Simulation summary

With DFT-PBEsol, we obtain for Nb randomly substituted for Si in niobium silicide NbSi2 (P6_222) (concentration 5% on the silicon sublattice, 3.2 per 100 sites overall) a typical nearest-neighbor distance d(Nb–Nb) of 3.16 Å, a typical dNN(Nb→Si) of 2.61 Å and a typical nearest-neighbor distance d(Si–Si) of 2.57 Å. With DFT-PBEsol, we obtain for randomly distributed Al vacancies in intermetallic Al3Nb (I4/mmm) (DO22 structure, 6.2 defects/100 lattice sites = 8% of Al positions) a typical nearest-neighbor distance d(Nb–Nb) of 3.75 Å, a typical dNN(Nb→Al) of 2.66 Å and a typical nearest-neighbor distance d(Al–Al) of 2.68 Å.